Calculated properties

Compound; System; Theory; Remark; ¹¹⁵In nuclear quadrupole coupling constant (C_Q) [MHz]
amorphous InGaZnO4 (cooled at 3 K/ps); "In atom (bonded to 6 O; 3.81 Å from the defect) at an O vacancy holding two H (charge 0; as two H on metals; the missing O was bonded to 1 In, 1 Ga and 2 Zn; nearest metals Ga at 1.9 Å, Zn at 2.2 Å, In at 2.4 Å, Zn at 2.5 Å and Ga at 3.5 Å)"; HSE06 on r2SCAN geometries; "such values missed their lab check, which had only other elements; a learned potential made the glass"; -152
a-In₂O₃; In atom (bonded to 6 O at 2.06 to 2.34 Å), defect-free, quenched sample 3; HSE06 on r2SCAN geometries; "such values missed their lab check, which had only other elements; a learned potential made the glass"; 215
amorphous oxide with a metal composition of In:Ga:Zn = 2:1:1; In atom (bonded to 6 O at 2.08 to 2.64 Å), defect-free, quenched sample 4; LAK on r2SCAN geometries; "such values missed their lab check, which had only other elements; a learned potential made the glass"; -241
amorphous oxide with a metal composition of In:Ga:Zn = 3:1:2; "In atom (bonded to 5 O; to 6 O without the defect; 3.79 Å from the defect) at an O vacancy holding two H (charge +2; as one H on metal and a hydroxyl; the missing O was bonded to 1 In, 1 Ga and 2 Zn; nearest metals Zn at 1.7 Å, Ga at 2.0 Å, Zn at 2.1 Å, In at 3.0 Å and Ga at 3.4 Å)"; HSE06 on r2SCAN geometries; "such values missed their lab check, which had only other elements; a learned potential made the glass; includes a lasting rearrangement of the glass; the sign means little, as η is near 1"; 206
amorphous oxide with a metal composition of In:Ga:Zn = 10:1:1; "In atom (bonded to 6 O; 3.56 Å from the defect) at an O vacancy (charge +2; the missing O was bonded to 3 In and 1 Zn; nearest metals Zn at 2.1 Å, In at 2.2 Å, In at 2.3 Å, In at 2.3 Å and Ga at 3.4 Å)"; LAK on r2SCAN geometries; "such values missed their lab check, which had only other elements; a learned potential made the glass"; 130